| Crystal | Symmetry | Functional | Remark | ΔHf [eV atom⁻¹] |
|---|---|---|---|---|
| SnWTe4 | P3m1, no. 156 | DFT-LDA | doubtful: it includes the strain energy of another functional's geometry | 0.1 |